We ran DFT-PBEsol on Sb diffusion along the symmetric tilt grain boundary of hcp Ru with boundary plane (10-12) and tilt axis [1-210] (remark: the same calculation in r2SCAN missed its lab check) and found that its ΔE_sub of Sb relative to the most stable Sb state there is 0.00 eV and its relative energy of the substitutional Sb–vacancy pair on Ru sites, referenced to the most stable Sb state there is 1.01 eV.